DFT results

compound  space group  theory  mixing energy relative to Si₃Ge and Sn₃Ge in the C2/m structure [meV atom⁻¹]
Sn₅SiGe₂  Cm  PET-MAD-S 1.6 (machine-learned potential)  31.09
Sn₃Si₃Ge₂  Cm  HISS  92.97